{"formula": "LiCuF4", "sg": "I4/mcm", "xc": "r²SCAN+U", "volume per atom [Å3/atom]": 10}